{"compound": "hexagonal TiRuP", "space_group": "P-62m", "method": "r2SCAN+SOC", "remark": "not checked against measurements; the lattice has imaginary phonons at 295 K in one or more functionals", "ρ₀λ product along a (constant mean free path approximation) [×10⁻¹⁶ Ω m²]": 28.4, "resistivity–mean free path product for transport along c, constant-λ approximation [×10⁻¹⁶ Ω m²]": 8.01, "direction-averaged ρ₀λ product (constant mean free path approximation) [×10⁻¹⁶ Ω m²]": 15.4}